Q: What does DFT-LDA give for anatase-type TiO₂ with Ti-site co-doping by 1 La and 1 P per 8 formula units (lowest-energy configuration found, zero stress, space group P1, axes of the ideal anatase cell with a ≤ b) (remark: the same calculation in r2SCAN+rVV10 missed its lab check; the anatase cell is probably only metastable; the anatase cell is partly reconstructed)?
A: The soft-mode wavenumber along a is 120 cm-1, the soft phonon frequency for polarization along b is 196 cm-1, the soft-mode frequency along the c axis is 74 cm-1, the relative contribution of the soft mode to the lattice dielectric constant along a is 0.10, the relative weight of the soft mode in the phonon part of the permittivity (E ∥ b) is 0.10 and the soft-mode fraction of the ionic dielectric tensor component ε_ion,cc is 0.23.

Task: estimate the DFT-LDA result for W-doped rutile TiO₂ (2 W on Ti sites and 1 Ti vacancy per 8 formula units) (minimum-energy configuration among those sampled, fully optimized, C2/m symmetry, axes as in undistorted rutile, ordered a ≤ b) (remark: the same calculation in r2SCAN+rVV10 missed its lab check; undoped rutile TiO2 comes out much too soft).
Answer: soft-mode wavenumber along a 100 cm-1, soft phonon frequency for polarization along b 100 cm-1, soft-mode frequency along the c axis 278 cm-1, relative contribution of the soft mode to the lattice dielectric constant along a 0.34, relative weight of the soft mode in the phonon part of the permittivity (E ∥ b) 0.34 and soft-mode fraction of the ionic dielectric tensor component ε_ion,cc 0.18

Q: What does DFT-LDA give for rutile TiO₂ with 2 Ti replaced by Al and 1 oxygen vacancy in a supercell of 8 formula units (lowest-energy configuration found, (101) film under +2% biaxial strain, space group P1, ideal rutile axes) (remark: the same calculation in r2SCAN+rVV10 missed its lab check; r2SCAN+rVV10 missed a lab check of how strain shifts anatase's soft mode; undoped rutile TiO2 comes out much too soft)?
A: The soft-mode wavenumber along a is 266 cm-1, the soft phonon frequency for polarization along b is 254 cm-1, the soft-mode frequency along the c axis is 131 cm-1, the relative contribution of the soft mode to the lattice dielectric constant along a is 0.13, the relative weight of the soft mode in the phonon part of the permittivity (E ∥ b) is 0.21 and the soft-mode fraction of the ionic dielectric tensor component ε_ion,cc is 0.46.

Task: estimate the r²SCAN+rVV10 result for SrTiO₃ (perovskite, 4 f.u. cell, 3 Ba in place of Sr) (lowest arrangement found, (001) film clamped to the lattice of LaNiO3, space group P4mm, pseudocubic axes a ≤ b) (remark: this method missed its lab check; for one orientation of the dopants; the cell is polar, so this may be a frozen ferroelectric's response; r2SCAN+rVV10 missed a lab check of how strain shifts anatase's soft mode; omits the quantum motion that keeps real SrTiO3 non-polar).
Answer: soft-mode wavenumber along a 227 cm-1, soft phonon frequency for polarization along b 227 cm-1, soft-mode frequency along the c axis 170 cm-1, relative contribution of the soft mode to the lattice dielectric constant along a 0.70, relative weight of the soft mode in the phonon part of the permittivity (E ∥ b) 0.70 and soft-mode fraction of the ionic dielectric tensor component ε_ion,cc 0.54

Task: estimate the r²SCAN+rVV10 result for SrTiO₃ (perovskite, 4 f.u. cell, 1 Ba in place of Sr) (stress-free, space group Pm, pseudocubic axes a ≤ b ≤ c) (remark: this method missed its lab check; a lower form of the perovskite cell exists; the cell is polar, so this may be a frozen ferroelectric's response; omits the quantum motion that keeps real SrTiO3 non-polar).
Answer: soft-mode wavenumber along a 71 cm-1, soft phonon frequency for polarization along b 100 cm-1, soft-mode frequency along the c axis 100 cm-1, relative contribution of the soft mode to the lattice dielectric constant along a 0.93, relative weight of the soft mode in the phonon part of the permittivity (E ∥ b) 0.31 and soft-mode fraction of the ionic dielectric tensor component ε_ion,cc 0.31

Task: estimate the r²SCAN+rVV10 result for RP-phase Sr₂TiO₄ co-doped with 2 La and 2 Na at the Sr site per 4 f.u. (lowest arrangement found, stress-free, space group Cmm2, the ideal Ruddlesden-Popper cell's axes a ≤ b) (remark: this method missed its lab check; the cell is polar, so this may be a frozen ferroelectric's response).
Answer: soft-mode wavenumber along a 134 cm-1, soft phonon frequency for polarization along b 141 cm-1, soft-mode frequency along the c axis 144 cm-1, relative contribution of the soft mode to the lattice dielectric constant along a 0.14, relative weight of the soft mode in the phonon part of the permittivity (E ∥ b) 0.13 and soft-mode fraction of the ionic dielectric tensor component ε_ion,cc 0.13

Q: What does GGA-PBEsol give for rutile TiO2 with 2 Al for Ti and 1 O vacancy in 8 formula units (lowest arrangement found, (101) film strained 50% of the way to the lattice of IrO2, space group P1, the ideal rutile cell's axes) (remark: the same calculation in r2SCAN+rVV10 missed its lab check; r2SCAN+rVV10 missed a lab check of how strain shifts anatase's soft mode; undoped rutile TiO2 comes out much too soft)?
A: The soft-mode wavenumber along a is 264 cm-1, the soft phonon frequency for polarization along b is 264 cm-1, the soft-mode frequency along the c axis is 128 cm-1, the relative contribution of the soft mode to the lattice dielectric constant along a is 0.16, the relative weight of the soft mode in the phonon part of the permittivity (E ∥ b) is 0.17 and the soft-mode fraction of the ionic dielectric tensor component ε_ion,cc is 0.41.

Q: What does DFT-LDA give for a perovskite SrTiO₃ supercell of 4 formula units with 1 Sr removed and 2 H added interstitially (most favorable arrangement found, cell and ions relaxed, space group Cm (No. 8), referred to pseudo-cubic axes a ≤ b ≤ c) (remark: the same calculation in r2SCAN+rVV10 missed its lab check; the cell is polar, so this may be a frozen ferroelectric's response; omits the quantum motion that keeps real SrTiO3 non-polar)?
A: The soft-mode wavenumber along a is 40 cm-1, the soft phonon frequency for polarization along b is 120 cm-1, the soft-mode frequency along the c axis is 69 cm-1, the relative contribution of the soft mode to the lattice dielectric constant along a is 0.96, the relative weight of the soft mode in the phonon part of the permittivity (E ∥ b) is 0.12 and the soft-mode fraction of the ionic dielectric tensor component ε_ion,cc is 0.14.